Calculated properties

r²SCAN predicts that an O atom (bonded to 1 Ga and 3 Zn; 1.53 Å from the defect) at interstitial H (charge +1; as a hydroxyl; nearest metals Ga at 2.2 Å, Zn at 2.3 Å, Zn at 2.3 Å, Zn at 2.7 Å and Zn at 2.8 Å) in amorphous oxide with a metal composition of In:Ga:Zn = 1:3:6 (remark: not checked against measurements; a learned potential made the glass; includes a lasting rearrangement of the glass; without the cell's charged background, about 0.2 eV higher per unit of positive charge; with the core hole its sign may differ) has an initial-state O 1s core-level shift (CLS) from the mean O binding energy in the defect-free film of -0.12 eV and a change in the atom's initial-state O 1s binding energy on introducing the defect of 0.15 eV. r²SCAN gives an O atom (bonded to 2 In and 2 Zn; 2.71 Å from the defect) at an O vacancy holding one H (charge +1; as H on metal; the missing O was bonded to 4 Zn; nearest metals Zn at 1.9 Å, Zn at 1.9 Å, Zn at 2.0 Å, Zn at 2.5 Å and Zn at 3.5 Å) in indium zinc oxide (amorphous, 1 In per 2 Zn) (remark: not checked against measurements; a learned potential made the glass; without the cell's charged background, about 0.2 eV higher per unit of positive charge; with the core hole its sign may differ) an initial-state O 1s core-level shift (CLS) from the mean O binding energy in the defect-free film of 0.21 eV and a change in the atom's initial-state O 1s binding energy on introducing the defect of 0.17 eV. r²SCAN gives an O atom (bonded to 1 In and 3 Zn; 2.64 Å from the defect) at an O vacancy (charge +2; the missing O was bonded to 1 In, 1 Ga and 2 Zn; nearest metals Zn at 2.2 Å, Ga at 2.3 Å, Zn at 2.4 Å, In at 2.6 Å and Zn at 3.4 Å) in amorphous oxide with a metal composition of In:Ga:Zn = 2:1:3 (remark: not checked against measurements; a learned potential made the glass; without the cell's charged background, about 0.2 eV higher per unit of positive charge; with the core hole its sign may differ) an initial-state O 1s core-level shift (CLS) from the mean O binding energy in the defect-free film of -0.07 eV and a change in the atom's initial-state O 1s binding energy on introducing the defect of 0.39 eV. r²SCAN predicts that an O atom (neighbours Ga at 1.76 Å (which has 4 O), Ga at 1.78 Å (4 O)) in amorphous Ga2O3 (defect-free, quenched sample 5) (remark: not checked against measurements; a learned potential made the glass) has an initial-state O 1s core-level shift (CLS) from the mean O binding energy in the defect-free film of -1.08 eV. r²SCAN gives an O atom (bonded to 1 In, 1 Ga and 1 Zn; 3.35 Å from the defect) at interstitial H (charge +1; as a hydroxyl; nearest metals Ga at 2.4 Å, Ga at 2.6 Å, Ga at 2.8 Å, In at 3.1 Å and Zn at 3.1 Å) in amorphous oxide with a metal composition of In:Ga:Zn = 2:1:1 (remark: not checked against measurements; a learned potential made the glass; without the cell's charged background, about 0.2 eV higher per unit of positive charge; with the core hole its sign may differ) an initial-state O 1s core-level shift (CLS) from the mean O binding energy in the defect-free film of -0.15 eV and a change in the atom's initial-state O 1s binding energy on introducing the defect of 0.17 eV. r²SCAN gives an O atom (bonded to 1 In and 2 Ga; 2.70 Å from the defect) at interstitial H (charge -1; as H on metal; nearest metals Ga at 1.6 Å, In at 2.1 Å, Ga at 3.0 Å, Ga at 3.1 Å and Ga at 3.4 Å) in indium gallium oxide (amorphous, 2 In per 1 Ga) (remark: not checked against measurements; a learned potential made the glass; usually not the lowest form at this charge; without the cell's charged background, about 0.2 eV higher per unit of positive charge; with the core hole its sign may differ) an initial-state O 1s core-level shift (CLS) from the mean O binding energy in the defect-free film of -0.17 eV and a change in the atom's initial-state O 1s binding energy on introducing the defect of -0.14 eV. r²SCAN predicts that an O atom (neighbours Ga at 1.83 Å (which has 4 O), Ga at 1.90 Å (3 O), Zn at 2.09 Å (4 O); 2.79 Å from the defect) at interstitial H (charge -1; as H on metal; nearest metals Ga at 1.6 Å, Ga at 2.7 Å, Zn at 3.0 Å, Zn at 3.0 Å and Ga at 3.1 Å) in gallium zinc oxide (amorphous, 2 Ga per 1 Zn) (remark: not checked against measurements; a learned potential made the glass; usually not the lowest form at this charge; without the cell's charged background, about 0.2 eV higher per unit of positive charge; with the core hole its sign may differ) has an initial-state O 1s core-level shift (CLS) from the mean O binding energy in the defect-free film of 0.04 eV and a change in the atom's initial-state O 1s binding energy on introducing the defect of 0.69 eV. r²SCAN gives an O atom (bonded to 3 In; 3.62 Å from the defect) at an O vacancy with one H 3.8 Å away (charge -1; as H on metal; the missing O was bonded to 3 In; the metals nearest to the vacant site are In at 1.8 Å, In at 1.9 Å, In at 2.2 Å, In at 3.5 Å and In at 3.5 Å) in amorphous In2O3 (a-In2O3) (remark: not checked against measurements; a learned potential made the glass; it may ionize in a larger cell; metals trap two of the electrons, and in HSE06 such forms are almost never as stable as charge +1; without the cell's charged background, about 0.2 eV higher per unit of positive charge; with the core hole its sign may differ) an initial-state O 1s core-level shift (CLS) from the mean O binding energy in the defect-free film of -0.07 eV and a change in the atom's initial-state O 1s binding energy on introducing the defect of 0.01 eV. r²SCAN predicts that an O atom (bonded to 4 Zn; 2.86 Å from the defect) at an O vacancy holding one H (charge -1; as H on metal; the missing O was bonded to 1 In and 2 Zn; nearest metals Zn at 1.6 Å, Zn at 1.8 Å, In at 1.8 Å, Zn at 2.8 Å and In at 2.9 Å) in amorphous oxide with a metal composition of In:Ga:Zn = 1:1:4 (remark: not checked against measurements; a learned potential made the glass; metals trap two of the electrons, and in HSE06 such forms are almost never as stable as charge +1; without the cell's charged background, about 0.2 eV higher per unit of positive charge; with the core hole its sign may differ) has an initial-state O 1s core-level shift (CLS) from the mean O binding energy in the defect-free film of -0.24 eV and a change in the atom's initial-state O 1s binding energy on introducing the defect of -0.11 eV. r²SCAN gives an O atom (of a hydroxyl; neighbours Ga at 1.87 Å (which has 4 O), Ga at 2.29 Å (5 O); H at 0.969 Å; 0.97 Å from the defect) at interstitial H (charge -1; as a hydroxyl; nearest metals Ga at 2.4 Å, Ga at 2.6 Å, Ga at 2.7 Å, Ga at 2.7 Å and Ga at 2.8 Å) in amorphous In-Ga oxide (In:Ga = 1:5) (remark: not checked against measurements; a learned potential made the glass; metals trap two of the electrons, and in HSE06 such forms are almost never as stable as charge +1; without the cell's charged background, about 0.2 eV higher per unit of positive charge; with the core hole its sign may differ) an initial-state O 1s core-level shift (CLS) from the mean O binding energy in the defect-free film of 0.59 eV and a change in the atom's initial-state O 1s binding energy on introducing the defect of 0.22 eV. r²SCAN predicts that an O atom (bonded to 2 In and 2 Zn; 2.71 Å from the defect) at an O vacancy holding two H (charge 0; as two H on metals; the missing O was bonded to 4 In; nearest metals In at 1.9 Å, In at 2.1 Å, In at 2.4 Å, In at 2.6 Å and In at 3.4 Å) in amorphous In-Zn oxide (In:Zn = 2:1) (remark: not checked against measurements; a learned potential made the glass; with the core hole its sign may differ) has an initial-state O 1s core-level shift (CLS) from the mean O binding energy in the defect-free film of -0.56 eV and a change in the atom's initial-state O 1s binding energy on introducing the defect of 0.26 eV. r²SCAN predicts that an O atom (bonded to 2 Ga and 1 Zn; to 3 Ga and 1 Zn without the defect; 2.79 Å from the defect) at an O vacancy with one H 3.9 Å away (charge -1; as H on metal; the missing O was bonded to 1 In and 2 Ga; the metals nearest to the vacant site are In at 1.4 Å, Ga at 1.7 Å, Zn at 2.2 Å, Ga at 2.8 Å and Zn at 3.6 Å) in amorphous oxide with a metal composition of In:Ga:Zn = 1:2:1 (remark: not checked against measurements; a learned potential made the glass; metals trap two of the electrons, and in HSE06 such forms are almost never as stable as charge +1; without the cell's charged background, about 0.2 eV higher per unit of positive charge; with the core hole its sign may differ) has an initial-state O 1s core-level shift (CLS) from the mean O binding energy in the defect-free film of 0.13 eV and a change in the atom's initial-state O 1s binding energy on introducing the defect of -0.12 eV. r²SCAN predicts that an O atom (bonded to 2 In and 1 Ga; 3.85 Å from the defect) at an O vacancy (charge +2; the missing O was bonded to 2 In and 2 Ga; nearest metals Ga at 2.0 Å, Ga at 2.1 Å, In at 2.4 Å, In at 2.5 Å and Ga at 3.2 Å) in amorphous In-Ga oxide (In:Ga = 1:1) (remark: not checked against measurements; a learned potential made the glass; without the cell's charged background, about 0.2 eV higher per unit of positive charge; with the core hole its sign may differ) has an initial-state O 1s core-level shift (CLS) from the mean O binding energy in the defect-free film of -0.01 eV and a change in the atom's initial-state O 1s binding energy on introducing the defect of 0.21 eV. r²SCAN gives an O atom (bonded to 2 Ga and 2 Zn; 3.73 Å from the defect) at interstitial H (charge +1; as a hydroxyl; nearest metals Ga at 2.4 Å, Zn at 2.6 Å, Zn at 2.6 Å, Ga at 2.6 Å and Zn at 2.7 Å) in gallium zinc oxide (amorphous, 1 Ga per 1 Zn) (remark: not checked against measurements; a learned potential made the glass; without the cell's charged background, about 0.2 eV higher per unit of positive charge; with the core hole its sign may differ) an initial-state O 1s core-level shift (CLS) from the mean O binding energy in the defect-free film of 0.65 eV and a change in the atom's initial-state O 1s binding energy on introducing the defect of 0.10 eV. r²SCAN predicts that an O atom (bonded to 4 In; to 3 In without the defect; 3.01 Å from the defect) at interstitial H (charge -1; as H on metal; nearest metals In at 1.8 Å, In at 1.9 Å, In at 2.8 Å, Ga at 3.1 Å and In at 3.5 Å) in amorphous oxide with a metal composition of In:Ga:Zn = 5:1:6 (remark: not checked against measurements; a learned potential made the glass; usually not the lowest form at this charge; includes a lasting rearrangement of the glass; without the cell's charged background, about 0.2 eV higher per unit of positive charge; with the core hole its sign may differ) has an initial-state O 1s core-level shift (CLS) from the mean O binding energy in the defect-free film of -0.32 eV and a change in the atom's initial-state O 1s binding energy on introducing the defect of 0.32 eV. r²SCAN predicts that an O atom (bonded to 3 In; 3.42 Å from the defect) at interstitial H (charge -1; as a hydroxyl; nearest metals Ga at 2.7 Å, Ga at 2.7 Å, In at 2.8 Å, In at 2.8 Å and Ga at 3.2 Å) in indium gallium oxide (amorphous, 3 In per 1 Ga) (remark: not checked against measurements; a learned potential made the glass; metals trap two of the electrons, and in HSE06 such forms are almost never as stable as charge +1; includes a lasting rearrangement of the glass; without the cell's charged background, about 0.2 eV higher per unit of positive charge; with the core hole its sign may differ) has an initial-state O 1s core-level shift (CLS) from the mean O binding energy in the defect-free film of -0.16 eV and a change in the atom's initial-state O 1s binding energy on introducing the defect of 0.20 eV. r²SCAN gives an O atom (bonded to 2 In, 1 Ga and 1 Zn; 2.69 Å from the defect) at an O vacancy holding one H (charge -1; as H on metal; the missing O was bonded to 1 In, 1 Ga and 1 Zn; nearest metals In at 1.8 Å, Zn at 2.1 Å, Ga at 2.3 Å, In at 3.2 Å and In at 3.3 Å) in amorphous oxide with a metal composition of In:Ga:Zn = 2:3:1 (remark: not checked against measurements; a learned potential made the glass; it may ionize in a larger cell; metals trap two of the electrons, and in HSE06 such forms are almost never as stable as charge +1; includes a lasting rearrangement of the glass; without the cell's charged background, about 0.2 eV higher per unit of positive charge; with the core hole its sign may differ) an initial-state O 1s core-level shift (CLS) from the mean O binding energy in the defect-free film of -0.36 eV and a change in the atom's initial-state O 1s binding energy on introducing the defect of 0.02 eV. r²SCAN predicts that an O atom (bonded to 1 Ga and 2 Zn; 1.92 Å from the defect) at an O vacancy (charge +2; the missing O was bonded to 3 Zn; nearest metals Zn at 1.8 Å, Zn at 1.9 Å, Ga at 3.0 Å, Ga at 3.1 Å and Ga at 3.2 Å) in gallium zinc oxide (amorphous, 1 Ga per 2 Zn) (remark: not checked against measurements; a learned potential made the glass; includes a lasting rearrangement of the glass; without the cell's charged background, about 0.2 eV higher per unit of positive charge; with the core hole its sign may differ) has an initial-state O 1s core-level shift (CLS) from the mean O binding energy in the defect-free film of -0.14 eV and a change in the atom's initial-state O 1s binding energy on introducing the defect of 0.55 eV. r²SCAN gives an O atom (bonded to 3 In; 3.16 Å from the defect) at interstitial H (charge -1; as a hydroxyl; nearest metals Zn at 2.5 Å, Zn at 2.5 Å, In at 2.6 Å, In at 2.9 Å and In at 3.1 Å) in amorphous In-Zn oxide (In:Zn = 1:1) (remark: not checked against measurements; a learned potential made the glass; it may ionize in a larger cell; metals trap two of the electrons, and in HSE06 such forms are almost never as stable as charge +1; includes a lasting rearrangement of the glass; without the cell's charged background, about 0.2 eV higher per unit of positive charge; with the core hole its sign may differ) an initial-state O 1s core-level shift (CLS) from the mean O binding energy in the defect-free film of -0.29 eV and a change in the atom's initial-state O 1s binding energy on introducing the defect of -0.05 eV. r²SCAN gives an O atom (neighbours Zn at 1.96 Å (which has 4 O), Zn at 1.99 Å (3 O), Zn at 2.06 Å (4 O), Zn at 2.10 Å (5 O); 2.49 Å from the defect) at an O vacancy (charge 0; the missing O was bonded to 1 Ga and 2 Zn; nearest metals Zn at 1.6 Å, Zn at 1.6 Å, Ga at 1.6 Å, Zn at 3.2 Å and Zn at 3.4 Å) in amorphous Ga-Zn oxide (Ga:Zn = 1:5) (remark: not checked against measurements; a learned potential made the glass; with the core hole its sign may differ) an initial-state O 1s core-level shift (CLS) from the mean O binding energy in the defect-free film of -0.12 eV and a change in the atom's initial-state O 1s binding energy on introducing the defect of 0.34 eV. r²SCAN predicts that an O atom (neighbours Zn at 1.97 Å (which has 4 O), Zn at 2.09 Å (5 O), In at 2.10 Å (5 O), In at 2.18 Å (6 O)) in amorphous In-Ga-Zn oxide (In:Ga:Zn = 2:1:2) (defect-free, quenched sample 7) (remark: not checked against measurements; a learned potential made the glass) has an initial-state O 1s core-level shift (CLS) from the mean O binding energy in the defect-free film of -0.32 eV. r²SCAN predicts that an O atom (bonded to 1 In, 1 Ga and 1 Zn; to 2 In, 1 Ga and 1 Zn without the defect; 3.01 Å from the defect) at an O vacancy holding one H (charge -1; as H on metal; the missing O was bonded to 2 In and 2 Zn; nearest metals Zn at 1.8 Å, Zn at 2.0 Å, In at 2.1 Å, In at 2.6 Å and Zn at 3.8 Å) in amorphous InGaZnO4 (a-InGaZnO4) (remark: not checked against measurements; a learned potential made the glass; it may ionize in a larger cell; metals trap two of the electrons, and in HSE06 such forms are almost never as stable as charge +1; without the cell's charged background, about 0.2 eV higher per unit of positive charge; with the core hole its sign may differ) has an initial-state O 1s core-level shift (CLS) from the mean O binding energy in the defect-free film of -0.28 eV and a change in the atom's initial-state O 1s binding energy on introducing the defect of -0.29 eV. r²SCAN gives an O atom (bonded to 4 In; 2.55 Å from the defect) at interstitial H (charge -1; as a hydroxyl; nearest metals Ga at 2.5 Å, In at 2.7 Å, In at 2.9 Å, In at 2.9 Å and In at 3.0 Å) in amorphous oxide with a metal composition of In:Ga:Zn = 3:2:1 (remark: not checked against measurements; a learned potential made the glass; it may ionize in a larger cell; metals trap two of the electrons, and in HSE06 such forms are almost never as stable as charge +1; includes a lasting rearrangement of the glass; without the cell's charged background, about 0.2 eV higher per unit of positive charge; with the core hole its sign may differ) an initial-state O 1s core-level shift (CLS) from the mean O binding energy in the defect-free film of -0.04 eV and a change in the atom's initial-state O 1s binding energy on introducing the defect of -0.15 eV. r²SCAN gives an O atom (bonded to 4 In; 3.99 Å from the defect) at an O vacancy with one H 2.2 Å away (charge -1; as H on metal; the missing O was bonded to 1 In, 1 Ga and 2 Zn; the metals nearest to the vacant site are Zn at 1.4 Å, Ga at 1.5 Å, Zn at 2.0 Å, In at 2.4 Å and Zn at 3.4 Å) in amorphous In-Ga-Zn oxide (In:Ga:Zn = 4:2:3) (remark: not checked against measurements; a learned potential made the glass; it may ionize in a larger cell; metals trap two of the electrons, and in HSE06 such forms are almost never as stable as charge +1; without the cell's charged background, about 0.2 eV higher per unit of positive charge; with the core hole its sign may differ) an initial-state O 1s core-level shift (CLS) from the mean O binding energy in the defect-free film of -0.46 eV and a change in the atom's initial-state O 1s binding energy on introducing the defect of 0.00 eV. r²SCAN gives an O atom (bonded to 3 In and 1 Ga; 3.60 Å from the defect) at interstitial H (charge -1; as a hydroxyl; nearest metals Zn at 2.4 Å, In at 2.7 Å, In at 3.1 Å, Ga at 3.1 Å and Ga at 3.2 Å) in amorphous oxide with a metal composition of In:Ga:Zn = 4:1:1 (remark: not checked against measurements; a learned potential made the glass; it may ionize in a larger cell; metals trap two of the electrons, and in HSE06 such forms are almost never as stable as charge +1; includes a lasting rearrangement of the glass; without the cell's charged background, about 0.2 eV higher per unit of positive charge; with the core hole its sign may differ) an initial-state O 1s core-level shift (CLS) from the mean O binding energy in the defect-free film of 0.27 eV and a change in the atom's initial-state O 1s binding energy on introducing the defect of 0.03 eV. r²SCAN gives an O atom (bonded to 3 In and 1 Ga; 2.74 Å from the defect) at interstitial H (charge +1; as a hydroxyl; nearest metals In at 2.5 Å, Ga at 2.6 Å, In at 2.7 Å, In at 2.7 Å and In at 2.7 Å) in amorphous oxide with a metal composition of In:Ga:Zn = 3:1:1 (remark: not checked against measurements; a learned potential made the glass; without the cell's charged background, about 0.2 eV higher per unit of positive charge; with the core hole its sign may differ) an initial-state O 1s core-level shift (CLS) from the mean O binding energy in the defect-free film of 0.18 eV and a change in the atom's initial-state O 1s binding energy on introducing the defect of 0.06 eV. r²SCAN predicts that an O atom (bonded to 3 Ga; 2.91 Å from the defect) at an O vacancy (charge +2; the missing O was bonded to 3 Ga and 1 Zn; nearest metals Zn at 2.3 Å, Ga at 2.4 Å, Ga at 2.5 Å, Ga at 2.6 Å and Ga at 3.2 Å) in amorphous Ga-Zn oxide (Ga:Zn = 5:1) (remark: not checked against measurements; a learned potential made the glass; includes a lasting rearrangement of the glass; without the cell's charged background, about 0.2 eV higher per unit of positive charge; with the core hole its sign may differ) has an initial-state O 1s core-level shift (CLS) from the mean O binding energy in the defect-free film of 0.49 eV and a change in the atom's initial-state O 1s binding energy on introducing the defect of 0.28 eV. r²SCAN predicts that an O atom (bonded to 4 Zn; 3.30 Å from the defect) at interstitial H (charge +1; as a hydroxyl; nearest metals Zn at 2.3 Å, Zn at 2.4 Å, Zn at 2.6 Å, Zn at 2.7 Å and Zn at 2.8 Å) in indium zinc oxide (amorphous, 1 In per 5 Zn) (remark: not checked against measurements; a learned potential made the glass; includes a lasting rearrangement of the glass; without the cell's charged background, about 0.2 eV higher per unit of positive charge; with the core hole its sign may differ) has an initial-state O 1s core-level shift (CLS) from the mean O binding energy in the defect-free film of -0.20 eV and a change in the atom's initial-state O 1s binding energy on introducing the defect of 0.16 eV. r²SCAN gives an O atom (bonded to 1 In and 2 Ga; 3.57 Å from the defect) at interstitial H (charge -1; as H on metal; nearest metals Ga at 1.7 Å, In at 1.9 Å, Ga at 3.0 Å, Ga at 3.3 Å and In at 3.3 Å) in indium gallium oxide (amorphous, 1 In per 2 Ga) (remark: not checked against measurements; a learned potential made the glass; usually not the lowest form at this charge; without the cell's charged background, about 0.2 eV higher per unit of positive charge; with the core hole its sign may differ) an initial-state O 1s core-level shift (CLS) from the mean O binding energy in the defect-free film of 0.21 eV and a change in the atom's initial-state O 1s binding energy on introducing the defect of 0.05 eV. r²SCAN gives an O atom (bonded to 3 Ga; 2.84 Å from the defect) at interstitial H (charge +1; as a hydroxyl; nearest metals Ga at 2.4 Å, Zn at 2.5 Å, In at 2.6 Å, In at 2.8 Å and Zn at 3.4 Å) in amorphous In-Ga-Zn oxide (In:Ga:Zn = 1:4:1) (remark: not checked against measurements; a learned potential made the glass; without the cell's charged background, about 0.2 eV higher per unit of positive charge; with the core hole its sign may differ) an initial-state O 1s core-level shift (CLS) from the mean O binding energy in the defect-free film of 0.26 eV and a change in the atom's initial-state O 1s binding energy on introducing the defect of 0.13 eV.